Calculated properties

| compound | space group | system | functional | result | expt. |
|---|---|---|---|---|---|
| O$_6$RhSbSn | P4$_2$nm | - | r²SCAN | total magnetic moment per atom 0.00 Bohr magnetons per atom | - |
| cesium hexabromotantalate(V) | R$\bar{3}$ | (10$\bar{1}$0) surface plane | r²SCAN+rVV10 | surface energy per unit area 0.15 J/m² | - |
| germanium telluride | Pnma | - | r²SCAN+D4 | formation energy -0.02 eV atom⁻¹ | GeTe (R3m): formation enthalpy = -7.8 kcal/mol (298 K) |
| Ru3Pt3Ga10 | P-4n2 | - | r²SCAN | atomic volume 15.2 Å³ per atom | - |
| titanite-type CaO$_5$Si$_2$ | C2/c | - | r²SCAN | first-step gravimetric water uptake from ice, relative to the starting solid 4.1 % | - |
| BiGaMg$_2$O$_6$ | R3 | - | r²SCAN | atomic volume 10.9 Å³ per atom | - |
| BeBr$_2$Se$_2$Zn$_2$ | P$\bar{4}$m2 | - | HSE | theoretical E$_g$ (direct) 3.56 eV; ρ$_{calc}$ 4.50 g/cm3; decomposition energy ΔE$_d$ (compound minus competing phases) 44 meV/atom | - |
| YbMgB24C4 | Imm2 | - | r²SCANh | theoretical E$_g$ (direct) 0.94 eV; ρ$_{calc}$ 3.80 g/cm3; decomposition energy ΔE$_d$ (compound minus competing phases) 4 meV/atom | - |
| Bi$_2$PbTe$_4$ | C2/c | - | r²SCAN+rVV10 | atomic volume 36.3 Å³ per atom | - |
| Sr2BiCdO6 | P21/c | - | r²SCAN | bulk modulus B$_0$ 108 GPa | - |
| ordered Ga$_{0.25}$Al$_{0.75}$As | I$\bar{4}$2m | temperature: 300 | r²SCAN | phonon thermal conductivity along the c axis at 300 K from r2SCAN Boltzmann transport calculations 46.13 W m⁻¹ K⁻¹ | - |
| Ge$_2$LiSbTe$_4$ | R3m | - | HSE | theoretical E$_g$ (direct) 1.09 eV | - |